Simulation summary

ordered W0.4Mo0.6S1.8Se0.2, neutral Se-on-S antisite (site 1 of 9) in a sheet, 30-atom simulation cell
functional: HSE06
distance between the outermost atomic planes: 3.345 Å
mean outward displacement of first-shell atoms from the defect site: 0.001 Å
greatest distance moved by any host atom: 0.048 Å

tetragonal BaAgSF (P4/nmm, tetragonal), (100) face, 16.8 Å thick
functional: PET-OMat-S (machine-learned potential)
surface formation energy: 0.52 J/m^2